diffusion of the Si self-interstitial along the (111) twin boundary in MnP-type NiSi was studied in RPBE (remark: not checked against measurements; the defect's lowest form includes an antisite, and might come apart), where its point-defect segregation energy from bulk NiSi (negative if exothermic) equals -1.74 eV.